the gas-phase ion-pair formation e⁻ + AlMe2(PH3) → AlMe(PH3)⁺ + CH3⁻ + e⁻ by r²SCAN-D4//ωB97X-D3(BJ) (remark: not checked against measurements) => thermochemical threshold at 0 K 8.86 eV
MgAl2O4 spinel [Fd-3m], C on Al's site by DD-RSH-CAM (remark: a further charge may be stable; this method missed its lab check) => upper limit of the stable charge-state range 1 e, lower limit of the stable charge states -1 e